Simulation summary

| compound | symmetry | method | remark | energy of mixing from AlF3 and ScF3 in the R-3c structure [meV/atom] |
|---|---|---|---|---|
| ScAlF6 | R-3 | hybrid DFT (HSE06) | doubtful: it includes the strain energy of another functional's geometry | -8.453 |